Task: estimate the HSE06 on r2SCAN geometries result for an O atom (bonded to 3 Ga; 3.03 Å from the defect) at interstitial H (charge +1; as a hydroxyl; nearest metals Ga at 2.4 Å, Ga at 2.5 Å, Ga at 2.6 Å, Ga at 2.6 Å and Ga at 2.7 Å) in amorphous Ga2O3 (a-Ga2O3) (remark: such values missed their lab check; a learned potential made the glass).
Answer: electric quadrupole coupling constant C_Q of the O-17 nucleus 5.97 MHz

Q: What does LAK on r2SCAN geometries give for an O atom (bonded to 1 In and 3 Zn at 1.94 to 2.20 Å) in amorphous In-Zn oxide (In:Zn = 1:5) (defect-free, quenched sample 1) (remark: such values missed their lab check; a learned potential made the glass)?
A: The electric quadrupole coupling constant C_Q of the O-17 nucleus is -2.49 MHz.

Q: What does DFT-r2SCAN give for an O atom (bonded to 1 In and 3 Zn; 3.57 Å from the defect) at an O vacancy (charge 0; the missing O was bonded to 1 In, 1 Ga and 2 Zn; nearest metals Ga at 1.7 Å, Zn at 1.7 Å, In at 1.8 Å, Zn at 2.3 Å and In at 3.4 Å) in amorphous multicomponent oxide with In, Ga and Zn cations in a mole ratio of 1:1:2 (remark: such values missed their lab check; a learned potential made the glass)?
A: The electric quadrupole coupling constant C_Q of the O-17 nucleus is 1.60 MHz and the asymmetry ηQ of the quadrupole coupling tensor is 0.89.

Task: estimate the LAK on r2SCAN geometries result for an O atom (bonded to 2 In, 1 Ga and 1 Zn; 3.25 Å from the defect) at an O vacancy holding one H (charge -1; as H on metal; the missing O was bonded to 3 In and 1 Zn; nearest metals Ga at 1.6 Å, In at 1.7 Å, In at 2.4 Å, Zn at 3.0 Å and In at 3.6 Å) in amorphous multicomponent oxide with In, Ga and Zn cations in a mole ratio of 2:1:1 (remark: such values missed their lab check; a learned potential made the glass; metals trap two of the electrons, and in HSE06 such forms are almost never as stable as charge +1).
Answer: electric quadrupole coupling constant C_Q of the O-17 nucleus -3.54 MHz

Q: What does LAK on r2SCAN geometries give for an O atom (bonded to 3 Ga; 2.78 Å from the defect) at interstitial H (charge -1; as H on metal; nearest metals Ga at 1.7 Å, Ga at 2.0 Å, Ga at 2.5 Å, Zn at 2.9 Å and Ga at 3.1 Å) in amorphous Ga-Zn oxide (Ga:Zn = 5:1) (remark: such values missed their lab check; a learned potential made the glass; usually not the lowest form at this charge)?
A: The electric quadrupole coupling constant C_Q of the O-17 nucleus is 5.86 MHz.

Q: What does HSE06 on r2SCAN geometries give for an O atom (bonded to 4 Zn; 1.93 Å from the defect) at interstitial H (charge +1; as a hydroxyl; nearest metals Zn at 2.5 Å, Zn at 2.5 Å, Zn at 2.6 Å, Zn at 2.6 Å and Zn at 2.6 Å) in amorphous In-Zn-O with In:Zn = 1:3 (remark: such values missed their lab check; a learned potential made the glass; includes a lasting rearrangement of the glass)?
A: The electric quadrupole coupling constant C_Q of the O-17 nucleus is 2.93 MHz.

Q: What does HSE06 on r2SCAN geometries give for an O atom (bonded to 2 In and 2 Zn; 3.55 Å from the defect) at interstitial H (charge +1; as a hydroxyl; nearest metals In at 2.5 Å, In at 2.6 Å, Zn at 2.8 Å, In at 3.1 Å and Ga at 3.3 Å) in amorphous multicomponent oxide with In, Ga and Zn cations in a mole ratio of 10:1:1 (remark: such values missed their lab check; a learned potential made the glass)?
A: The electric quadrupole coupling constant C_Q of the O-17 nucleus is 1.84 MHz.

Task: estimate the DFT-r2SCAN result for an O atom (bonded to 1 In, 1 Ga and 2 Zn; 3.78 Å from the defect) at interstitial H (charge -1; as a hydroxyl; nearest metals Zn at 2.3 Å, Zn at 2.6 Å, Zn at 2.6 Å, In at 2.7 Å and Zn at 2.9 Å) in InGaZnO4 (amorphous, quench rate = 3 K/ps) (remark: such values missed their lab check; a learned potential made the glass; metals trap two of the electrons, and in HSE06 such forms are almost never as stable as charge +1; includes a lasting rearrangement of the glass).
Answer: electric quadrupole coupling constant C_Q of the O-17 nucleus -3.12 MHz and asymmetry ηQ of the quadrupole coupling tensor 0.64